First-principles data

crystal  case  method  remark  average bulk-based EA of the two surfaces [eV]
unsupported 4-cation-layer HfO<sub>2</sub> (111) slab cleaved from the monoclinic P21/c phase  unpassivated  HSE06 on r2SCAN+rVV10 geometries  not checked against measurements; the k-mesh can miss a band edge  2.42